Computed values

Cl$_6$NbRb$_2$ (111) (Fm-3m, cubic), 23.0 Å film by r²SCAN -> work function Φ 3.96 eV
MoN$_3$Ta$_2$ (010) (Pmc2$_1$, orthorhombic), 8.9 Å film by WC (remark: doubtful: it includes the strain energy of another functional's geometry) -> surface energy 3.19 J/m2
Pt (platinum) (I4/mmm, tetragonal), (110) facet, 21.3 Å film by OFR2 -> density of states N(E) averaged over approximately E$_F$ ± 0.2 eV 1.204 states/eV per atom
Au$_2$BaMgZn (I-4m2, tetragonal) by TM -> calculated band gap 0.00 eV
Al$_2$Ga$_2$NP$_3$ (P3m1, trigonal) by PBEsol -> wavenumber of the lowest-lying optical phonon at the Brillouin zone centre (negative if imaginary) 63.43 1/cm
Br$_2$ClCr (C2/m, monoclinic), 2D form, 1 layer by HLE17 -> ionization energy 8.67 eV
Mn$_3$ReSi$_4$Sr$_4$ (I-42m, tetragonal) by PET-OMat-S (machine-learned potential) -> mean atomic volume 23.8 Å³/atom
CdMg$_2$O$_4$Zn (11-20) (P3m1, trigonal), 6.7 Å film by HSEsol -> ionization energy 6.49 eV
As$_3$In$_6$P$_2$Sb (Pmm2, orthorhombic), neutral vacancy on the indium sublattice (VIn) (site 2 of 4), 24-atom cell by N12 -> calculated energy gap between occupied and unoccupied states 0.000 eV
L12 TiPt3 (Pm-3m), Zr substituting for Ti, 25% Zr by HSE06 -> density of states N(E) averaged over approximately E$_F$ ± 0.4 eV 0.273 states/eV per atom
Co$_6$Nb$_2$Ta$_5$ (10-11) (R-3m, rhombohedral), 4.2 Å film by r2SCAN+rVV10 -> density of states N(E) averaged over approximately E$_F$ ± 0.2 eV 0.958 states/eV per atom, spin polarization near E$_F$ -11.98 %, max. atomic spin moment m$_s$ 1.340 μB
InAl3P2As2 (R3m) by TASK -> calculated largest energy gap near the Fermi level 2.221 eV, calculated energy gap between occupied and unoccupied states 2.221 eV